DFT results

Mo(110)-(2×1) with 0.5 ML of O in threefold hollow sites, surface Mo atom (bonded to 2 O and 10 Mo, and to Cl of the adsorbate; 1.1 Å below the adsorbate-free surface's top heavy atom; one of 2 alike) beside reacted Si2Cl6 (split into Cl4Si2 (on O) and 2 × Cl (on Mo)), coverage 0.89 per nm²; r2SCAN ΔSCF on r2SCAN+rVV10 geometries (remark: its lab check passed, but had no case like this; other products may be lower); core-level Mo 3d5/2 binding energy (from the Fermi level, calibrated to one measured line) 228.31 eV; core-level Mo 3d5/2 binding-energy shift (relative to the substrate's own line) 0.41 eV; initial-state part of the Mo 3d5/2 shift (relative to the substrate's own line) 0.53 eV; final-state (screening) part of the Mo 3d5/2 shift (relative to the substrate's own line) -0.12 eV